{"formula": "SH⁻ + V(SH)3 fragmentation channel in DEA to gaseous V(SH)4", "xc": "r2SCAN-D4//ωB97X-D3(BJ)", "remark": "not checked against measurements", "thermochemical onset at 0 K [eV]": 0.67}
{"formula": "gas-phase dissociative electron attachment e⁻ + AcOMe → CH3OC(O)CH2⁻ + H", "case": "parent molecule: methyl acetate", "xc": "B2GP-PLYP-D3(BJ)//ωB97X-D3(BJ)", "remark": "not checked against measurements", "thermochemical onset at 0 K [eV]": 2.52}
{"formula": "gas-phase EI fragmentation Zr(SiH3)Cl3 + e⁻ → [Zr(SiH3)Cl2]⁺ (rearrangement ion) + Cl + 2e⁻", "xc": "r2SCAN-D4//ωB97X-D3(BJ)", "remark": "not checked against measurements", "thermochemical onset at 0 K [eV]": 12.20}
{"formula": "the gas-phase dissociative electron attachment e⁻ + ScCl2(NHMe) → ScCl2 + NHMe⁻", "xc": "ωB97M-V//ωB97X-D3(BJ)", "remark": "not checked against measurements; unsure, as CCSD(T) disagrees", "thermochemical onset at 0 K [eV]": 3.65}
{"formula": "gas-phase dissociative ionization e⁻ + dmbd → CH3C(CH2)C(CH2)2⁺ + H + 2 e⁻", "case": "parent molecule: 2,3-dimethyl-1,3-butadiene", "xc": "PBE0-D3(BJ)//ωB97X-D3(BJ)", "thermochemical onset at 0 K [eV]": 11.53}
{"formula": "gas-phase dissociative ionization e⁻ + WO2Me → W(O)Me⁺ + O + 2 e⁻", "xc": "B2GP-PLYP-D3(BJ)//ωB97X-D3(BJ)", "remark": "not checked against measurements", "thermochemical onset at 0 K [eV]": 15.02}
{"formula": "gas-phase electron-impact dissociative ionization BBrI2 + e⁻ → Br⁺ + BI2 + 2e⁻", "xc": "ωB97M-V//ωB97X-D3(BJ)", "remark": "not checked against measurements", "thermochemical onset at 0 K [eV]": 15.90}
{"formula": "the gas-phase dissociative electron attachment e⁻ + 1,4-C6H4(NH2)2 → C6H7N2⁻ (SMILES [NH]c1ccc(N)cc1) + H", "case": "parent molecule: 1,4-diaminobenzene", "xc": "PBE0-D3(BJ)//ωB97X-D3(BJ)", "remark": "not checked against measurements", "thermochemical onset at 0 K [eV]": 2.47}
{"formula": "gas-phase dissociative electron attachment e⁻ + TiCl(OMe) → TiCl + OCH3⁻", "xc": "B2GP-PLYP-D3(BJ)//ωB97X-D3(BJ)", "remark": "not checked against measurements", "thermochemical onset at 0 K [eV]": 3.45}
{"formula": "gas-phase dissociative ionization e⁻ + CrO2H(OiPr) → CrO2(OiPr)⁺ (rearranged) + H + 2 e⁻", "xc": "r2SCAN-D4//ωB97X-D3(BJ)", "remark": "not checked against measurements", "thermochemical onset at 0 K [eV]": 10.47}
{"formula": "gas-phase dissociative electron attachment e⁻ + B(OEt) → B + OEt⁻", "xc": "r2SCAN-D4//ωB97X-D3(BJ)", "remark": "not checked against measurements", "thermochemical onset at 0 K [eV]": 4.53}
{"formula": "gas-phase dissociative electron attachment e⁻ + SiH(NHMe) → Si(NHMe)⁻ + H", "xc": "PBE0-D3(BJ)//ωB97X-D3(BJ)", "remark": "not checked against measurements; a ground state's spin is unsure", "thermochemical onset at 0 K [eV]": 2.92}
{"formula": "gas-phase dissociative ionization e⁻ + SiEtF → SiEt + F⁺ + 2 e⁻", "xc": "r2SCAN-D4//ωB97X-D3(BJ)", "remark": "not checked against measurements", "thermochemical onset at 0 K [eV]": 23.72}
{"formula": "gas-phase electron-impact dissociative ionization HNO + e⁻ → O⁺ + NH + 2e⁻", "xc": "ωB97M-V//ωB97X-D3(BJ)", "remark": "not checked against measurements; unsure, as CCSD(T) disagrees", "thermochemical onset at 0 K [eV]": 18.88}
{"formula": "gas-phase ion-pair formation e⁻ + Hf(NMe2)2(OMe) → Hf(NMe2)(OMe)⁺ + NMe2⁻ + e⁻", "xc": "B2GP-PLYP-D3(BJ)//ωB97X-D3(BJ)", "remark": "not checked against measurements", "thermochemical onset at 0 K [eV]": 9.14}
{"formula": "gas-phase dissociative ionization e⁻ + Zn(NHtBu)2 → Zn(NHtBu) + NHtBu⁺ (rearranged) + 2 e⁻", "xc": "PBE0-D3(BJ)//ωB97X-D3(BJ)", "remark": "not checked against measurements", "thermochemical onset at 0 K [eV]": 8.20}